compound	symmetry	system	functional	remark	result
VRh₃	Pm3̄m	(111)-plane biaxial strain: +1.6%	hybrid DFT (HSE06)	-	density of states within about 0.2 eV of the Fermi energy 0.377 states/eV per atom; Fermi velocity averaged over the Fermi surface 7.204 10⁵ m/s
In₃PSb₂	P4/mmm	-	RPA@r2SCAN	-	ΔHf 0.16 eV per atom
C₅H₁₀N₂O₅	C2/c	-	DD-r2SCANH	-	calculated E_gap 9.01 eV
TaSi₅C₆	P4̄m2	-	HLE17	-	density of states within about 0.4 eV of the Fermi energy 0.246 states/eV per atom
Zn₇Cu	Fmmm	-	DFT (LDA)	doubtful: the k-mesh, or the interpolation on it, may be too coarse	density of states within about 0.2 eV of the Fermi energy 0.311 states/eV per atom
Cs₄CdIn₂Cl₁₂	R3̄m	-	hybrid DFT (HSE06)	-	V/N 31.1 A^3/atom
Cs₄Ag₂AsSb	Amm2	-	MACE-MPA-0+D3(BJ) (machine-learned potential)	-	V/N 38.0 A^3/atom
Fe₄Co₄SiGe₃	Cm	-	DFT (r2SCAN)	doubtful: this method may have relaxed the cell to another structure than the given one	magnetic moment per atom 1.19 μB per atom